HSE06 predicts that Si self-diffusion along the Σ19 (331)[1-10] symmetric tilt grain boundary in diamond-cubic Si (charge 0) (remark: not checked against measurements; not relaxed in its magnetic state) has a Si vacancy formation energy of 3.07 eV.